{"compound": "Mg3Pd2Ga4", "space_group": "C2/m", "method": "r2SCAN", "interband imaginary permittivity ε″ at 3 eV": 12, "interband imaginary permittivity ε″ at 5 eV": 4.9}
{"compound": "SrAgGe", "space_group": "P-6m2, #187", "method": "r2SCAN", "resistivity–mean free path product along the worst axis [×10⁻¹⁶ Ω m²]": 27.6}
{"compound": "K3Na2ReO6", "space_group": "C2/m", "method": "r2SCAN", "r2SCAN Eg w/o SOC [eV]": 2.68}
{"compound": "Li4Sr3Ge2N6", "space_group": "C2/m, #12", "method": "r2SCAN", "Ge 4s orbital occupancy per atom": 0.9, "germanium 4s band centre (filled states only, valence band top at zero) [eV]": -9.52, "Ge 4p orbital occupancy per atom": 1.3, "germanium 4p band centre (filled states only, valence band top at zero) [eV]": -3.48, "N 2p orbital occupancy per atom": 4.6, "nitrogen 2p band centre (filled states only, valence band top at zero) [eV]": -1.79}